The (11$\bar{2}$0) surface of rhombohedral ordered NaLiTe$_{0.5}$Se$_{0.5}$ (R3m, #160) (film 11.8 angstroms in thickness) was studied in PBEsol+D3(BJ), where its computed E$_g$ equals 2.2 eV.

Within HSE06, monoclinic In$_2$Ga$_3$AlP$_6$ (Cm, #8) is found to have a computed E$_g$ of 2.1 eV.

The (100) surface of orthorhombic ordered PtGe$_{0.5}$Si$_{0.5}$ (Pmma, #51) (film 5.0 angstroms in thickness) was studied in r2SCAN, where its computed E$_g$ equals 0.0 eV.

The (010) surface of SnSiO4 (Cmmm) (12.7 Å film) was studied in PBE0@PBE, where its computed E$_g$ equals 4.3 eV.